DFT results

60 nm of Ge with 4×10²⁰ cm⁻³ Ga on 1×10¹⁷ cm⁻³ P, after 0.003 s at 850 °C by r2SCAN solubilities by mass action, with pair-diffusion equations -> active dopant at the surface 39.9 10¹⁹ cm⁻³